First-principles data

According to HISS, the germanium–hafnium complex (Ge(Si)–Hf(Si)) in beta-Si3N4 (spin magnetic moments of 1 and 0 μB in charge states -1 and -2, respectively, metastable in charge state -1) (remark: it has rearranged away from the named sites; one charge is never the lowest (negative U)) has a mass-weighted displacement ΔQ between the charge states (-1/-2) of 16.05 amu^½ Å and a largest displacement of an atom between the charge states (-1/-2) of 1.11 Å.
At the r²SCAN ΔSCF on r²SCAN+rVV10 geometries level, a surface O atom (bonded to H and Hf, and to Hf of the adsorbate; accepting an H bond from O; level with the adsorbate-free surface's top heavy atom) beside intact adsorbed HfCl4 on HfO2(-111) (monoclinic, hydroxylated, 2.3 terminal OH + 2.3 bridging OH + 2.3 H2O per nm²) (adsorbed at an areal density of 0.76/nm²) (remark: its lab check passed, but had no case like this; a bond of the surface opens) shows a core-level O 1s binding energy (from the vacuum level of the adsorbate-free surface, calibrated to one measured line) of 536.81 eV, a core-level O 1s binding-energy shift (relative to the substrate's own line) of 2.08 eV, an initial-state part of the O 1s shift (relative to the substrate's own line) of 1.06 eV and a final-state (screening) part of the O 1s shift (relative to the substrate's own line) of 1.02 eV.
According to r²SCAN+rVV10, antipolar orthorhombic (Pbca) ZrO2 with Y on 3.12% of the cation sites and H on 1.56% of the anion sites (stress-free, one quasi-random Zr31YO63H cell) has a volume per cation site of 33.78 Å³.
At the r2SCAN meta-GGA level, the carbon self-interstitial (C(i)) in C in #227 (charge +1, D2 but nearly D2d symmetry, local vibrational mode: the highest of 2, mainly a stretch of C-C) shows a harmonic wavenumber of 1904 cm-1, a harmonic wavenumber (¹³C in place of ¹²C at the defect's C) of 1868 cm-1 and a harmonic wavenumber (¹³C in place of ¹²C at a C 1.28 Å from the defect's C) of 1868 cm-1.
At the r2SCAN meta-GGA level, diffusion of the pair of substitutional W and a vacancy on Al sites in bulk θ-CuAl2 (remark: not checked against measurements) shows a migration barrier of 1.31 eV.
At the r2SCAN meta-GGA level, the gold–vacancy complex (Au(Ta)–V(Ta)) in WC-type TaN (in the lowest-energy configuration along its migration path) (remark: a rival form or path lies close; not checked against measurements) shows a relaxation volume of -0.2 Å³.
According to rev-vdW-DF2 on r²SCAN+rVV10 geometries, the reaction Si-CH3 + CH3OH → Si-OCH3 + CH4 of one molecule with one Si-CH3 bond in p-OSG (SiCOH) with 2 CH3 per 3 Si (cell composition Si27C18O45H54) (a single typical 1.83 Å bond between the attacked Si (bound to 3 O, 1 C) and the leaving C (bound to 3 H, 1 Si, angles to the bond 110°, 110°, 112°)) (remark: not checked against measurements; the glass is a bond-switching model) has an energy of the molecule beside the bond before it reacts (relative to the free gas and the empty glass) of -0.48 eV.
According to r²SCAN ΔSCF on r²SCAN+rVV10 geometries, a C atom (in CH3Zn; bonded to 3 H and Zn) of reacted ZnMe2 (split into CH3Zn (on Co) and CH3 (on Co)) on clean Co(0001) surface (adsorbed at an areal density of 1.19/nm²) (remark: its lab check passed, but had no case like this; other products may be lower; the hole is probably overscreened in this small cell; a charge-transfer final state, so the main line may lie higher) has a core-level C 1s binding energy (from the Fermi level, calibrated to one measured line) of 283.08 eV.